Computed values

Compound & Symmetry & Method & Remark & Result \\
\hline
LaGe2TaO8 & I-4 & hybrid DFT (HSE06) & doubtful: it includes the strain energy of another functional's geometry & E$_{f}$ -2.44 eV/atom \\
LuBiV2O8 & I-4m2 & DFT (PBEsol) & - & atomic volume 13.5 Å³ per atom \\
ordered MgSe$_{0.5}$Te$_{0.5}$ & P4/mmm, #123 & WC & - & calculated band-gap energy 0.75 eV \\
Al4PAs3 & C2/m & hybrid DFT (HSE06) & - & B$_{0}$ 96 GPa \\